ωB97M-V/SMD//B3LYP-D4 predicts that water attack on cluster-modeled SiCN (Si(NH2)3-NHSi(CH3)3) with Si-N bond rupture in aqueous solution (microsolvated by 3 additional waters, in pure water, associative channel) (remark: this method missed its lab check; ωB97M-V's Si-N barriers are far below those from measured etch rates) has a gas-phase electronic contribution to the activation free energy at 25 °C of 38.7 kJ/mol, a continuum solvation term of the activation Gibbs energy ΔG‡ at 25 °C of -17.3 kJ/mol, a zero-point energy contribution to the Gibbs free energy of activation at 25 °C of 10.1 kJ/mol, a thermal contribution to the activation enthalpy (excluding zero-point energy) at 25 °C of -2.6 kJ/mol and an entropic barrier −TΔS‡ at 25 °C of 49.5 kJ/mol.
ωB97M-V/SMD//B3LYP-D4 gives the aqueous cleavage of the Si-O bond of Si(NH2)(OH)2-OSiH3 (a cluster model of silicon oxynitride) by OH⁻ (3 further explicit waters, etchant at 1 mol/L, associative path) (remark: this method missed its lab check) a gas-phase electronic contribution to the activation free energy at 25 °C of 41.9 kJ/mol, a continuum solvation term of the activation Gibbs energy ΔG‡ at 25 °C of 12.1 kJ/mol, a zero-point energy contribution to the Gibbs free energy of activation at 25 °C of -8.4 kJ/mol, a thermal contribution to the activation enthalpy (excluding zero-point energy) at 25 °C of 0.6 kJ/mol and an entropic barrier −TΔS‡ at 25 °C of -2.5 kJ/mol.
ωB97M-V/SMD//B3LYP-D4 gives Si-Ge bond oxidation in SiGe (modeled as a SiH2(OH)-GeH3 cluster) by peracetic acid (PAA) in aqueous solution (1 M etchant, +3 explicit H2O, multi-step oxidation) (remark: this method missed its lab check; ωB97M-V's barriers for Ge and SiGe are far above those from measured etch rates) a gas-phase electronic contribution to the activation free energy at 25 °C of 36.1 kJ/mol, a continuum solvation term of the activation Gibbs energy ΔG‡ at 25 °C of -9.1 kJ/mol, a zero-point energy contribution to the Gibbs free energy of activation at 25 °C of 4.3 kJ/mol, a thermal contribution to the activation enthalpy (excluding zero-point energy) at 25 °C of 1.7 kJ/mol and an entropic barrier −TΔS‡ at 25 °C of 48.1 kJ/mol.
ωB97M-V/SMD//B3LYP-D4 gives the aqueous cleavage of the Si-F bond of Si(SiH3)3-F (a cluster model of silicon after a halogen's etch) by OH⁻ (4 further explicit waters, etchant at 1 mol/L, associative path) (remark: this method missed its lab check) a gas-phase electronic contribution to the activation free energy at 25 °C of 36.5 kJ/mol, a continuum solvation term of the activation Gibbs energy ΔG‡ at 25 °C of -15.8 kJ/mol, a zero-point energy contribution to the Gibbs free energy of activation at 25 °C of -1.3 kJ/mol, a thermal contribution to the activation enthalpy (excluding zero-point energy) at 25 °C of -1.8 kJ/mol and an entropic barrier −TΔS‡ at 25 °C of 1.9 kJ/mol.
ωB97M-V/SMD//B3LYP-D4 gives the breaking of the Al-O bond by aqueous Cl⁻ in aluminum silicate modeled as the cluster Al(OH)2(H2O)-OSi(OH)3 (3 additional explicit H₂O, etchant at 1 mol L⁻¹, path starting with binding of the new group at the metal center) (remark: this method missed its lab check; the metal has fewer neighbors than in many solids, so may react far more easily than its film; the metal may hold too few waters; ωB97M-V's barriers on metals are below measured ones; forms with a further bridge, which can be much lower, were left out) a gas-phase electronic contribution to the activation free energy at 25 °C of 50.2 kJ/mol, a continuum solvation term of the activation Gibbs energy ΔG‡ at 25 °C of 2.1 kJ/mol, a zero-point energy contribution to the Gibbs free energy of activation at 25 °C of 0.2 kJ/mol, a thermal contribution to the activation enthalpy (excluding zero-point energy) at 25 °C of -1.8 kJ/mol and an entropic barrier −TΔS‡ at 25 °C of 4.7 kJ/mol.
ωB97M-V/SMD//B3LYP-D4 predicts that the aqueous cleavage of the Si-C bond of SiF-CH2 at a corner of the cage Si4(CH2)6, whose other corners bear H (a cluster model of SiC) by OH⁻ (3 additional explicit water molecules, 1 M etchant, associative mechanism) (remark: this method missed its lab check) has a gas-phase electronic contribution to the activation free energy at 25 °C of -36.8 kJ/mol, a continuum solvation term of the activation Gibbs energy ΔG‡ at 25 °C of 95.3 kJ/mol, a zero-point energy contribution to the Gibbs free energy of activation at 25 °C of 6.5 kJ/mol, a thermal contribution to the activation enthalpy (excluding zero-point energy) at 25 °C of 0.1 kJ/mol and an entropic barrier −TΔS‡ at 25 °C of 53.1 kJ/mol.
ωB97M-V/SMD//B3LYP-D4 predicts that the aqueous cleavage of the In-O bond of In(OH)F(H2O)-OIn(OH)2(H2O) (a cluster model of In2O3) by F⁻ (3 further explicit waters, etchant at 1 mol/L, a path on which the metal first binds the new group) (remark: this method missed its lab check; rough, as its top isn't a saddle; the metal has fewer neighbors than in many solids, so may react far more easily than its film; the metal may hold too few waters; ωB97M-V's barriers on metals are below measured ones; forms with a further bridge, which can be much lower, were left out) has a gas-phase electronic contribution to the activation free energy at 25 °C of 15.7 kJ/mol, a continuum solvation term of the activation Gibbs energy ΔG‡ at 25 °C of 25.1 kJ/mol, a zero-point energy contribution to the Gibbs free energy of activation at 25 °C of -2.0 kJ/mol, a thermal contribution to the activation enthalpy (excluding zero-point energy) at 25 °C of -0.8 kJ/mol and an entropic barrier −TΔS‡ at 25 °C of 0.3 kJ/mol.
ωB97M-V/SMD//B3LYP-D4 gives OH⁻-induced splitting of SiH(GeH3)(OH)-GeH3 (SiGe model cluster) at its Si–Ge bond under aqueous conditions (3 additional explicit water molecules, 1 M etchant, associative mechanism) (remark: this method missed its lab check; ωB97M-V's barriers for Ge and SiGe are far above those from measured etch rates) a gas-phase electronic contribution to the activation free energy at 25 °C of 33.7 kJ/mol, a continuum solvation term of the activation Gibbs energy ΔG‡ at 25 °C of 9.8 kJ/mol, a zero-point energy contribution to the Gibbs free energy of activation at 25 °C of -0.3 kJ/mol, a thermal contribution to the activation enthalpy (excluding zero-point energy) at 25 °C of -4.6 kJ/mol and an entropic barrier −TΔS‡ at 25 °C of 13.2 kJ/mol.
ωB97M-V/SMD//B3LYP-D4 gives the aqueous cleavage of the Si-N bond of SiF3-NHSi(OH)3 (a cluster model of silicon nitride) by HF (3 further explicit waters, etchant at 1 mol/L, associative path) (remark: this method missed its lab check; ωB97M-V's Si-N barriers are far below those from measured etch rates) a gas-phase electronic contribution to the activation free energy at 25 °C of -5.7 kJ/mol, a continuum solvation term of the activation Gibbs energy ΔG‡ at 25 °C of 53.0 kJ/mol, a zero-point energy contribution to the Gibbs free energy of activation at 25 °C of -10.3 kJ/mol, a thermal contribution to the activation enthalpy (excluding zero-point energy) at 25 °C of -0.5 kJ/mol and an entropic barrier −TΔS‡ at 25 °C of -0.8 kJ/mol.
ωB97M-V/SMD//B3LYP-D4 gives H3O⁺-mediated Ga–As bond hydrolysis in Ga(OH)2(H2O)–AsH2 (GaAs cluster model) in aqueous solution (1 further explicit water, etchant at 1 mol/L, hydrolysis) (remark: this method missed its lab check; the metal has fewer neighbors than in many solids, so may react far more easily than its film; the metal may hold too few waters; with so few waters the separated reactants lie too high, so the etchant seems too reactive; ωB97M-V's barriers on metals are below measured ones) a gas-phase electronic contribution to the activation free energy at 25 °C of 196.3 kJ/mol, a continuum solvation term of the activation Gibbs energy ΔG‡ at 25 °C of -105.7 kJ/mol, a zero-point energy contribution to the Gibbs free energy of activation at 25 °C of -16.1 kJ/mol, a thermal contribution to the activation enthalpy (excluding zero-point energy) at 25 °C of 0.7 kJ/mol and an entropic barrier −TΔS‡ at 25 °C of -2.2 kJ/mol.
ωB97M-V/SMD//B3LYP-D4 predicts that the wet-etch step in which aqueous H2O2 breaks the Si-O bond of the SiO2 cluster model Si(OSiH3)(OH)2-OSiH3 while keeping its own O-O bond (3 additional explicit water molecules, 1 M etchant, associative mechanism) (remark: this method missed its lab check) has a gas-phase electronic contribution to the activation free energy at 25 °C of -13.3 kJ/mol, a continuum solvation term of the activation Gibbs energy ΔG‡ at 25 °C of 30.1 kJ/mol, a zero-point energy contribution to the Gibbs free energy of activation at 25 °C of 3.6 kJ/mol, a thermal contribution to the activation enthalpy (excluding zero-point energy) at 25 °C of -5.3 kJ/mol and an entropic barrier −TΔS‡ at 25 °C of 67.2 kJ/mol.
ωB97M-V/SMD//B3LYP-D4 gives H3PO4-assisted hydrolysis of the Si-F bond of Si(SiH3)3-F (cluster model of halogen-etched Si) in water (with 3 extra water molecules treated explicitly, 1 mol L⁻¹ etchant, direct pathway involving no adduct) (remark: this method missed its lab check) a gas-phase electronic contribution to the activation free energy at 25 °C of 11.8 kJ/mol, a continuum solvation term of the activation Gibbs energy ΔG‡ at 25 °C of 5.4 kJ/mol, a zero-point energy contribution to the Gibbs free energy of activation at 25 °C of -3.1 kJ/mol, a thermal contribution to the activation enthalpy (excluding zero-point energy) at 25 °C of -3.2 kJ/mol and an entropic barrier −TΔS‡ at 25 °C of 62.7 kJ/mol.